Calculated properties

Q: What does HSE06 hybrid DFT give for Ga2PAs (Pmc21)?
A: The shear modulus (Hill average) is 51.74 GPa, the Young's modulus (Hill average) is 126.5 GPa, the Poisson's ratio (Hill average) is 0.223, the Vickers hardness (empirical estimate) is 7.813 GPa, the longitudinal speed of sound in a polycrystal is 5.545 km/s and the transverse speed of sound in a polycrystal is 3.313 km/s.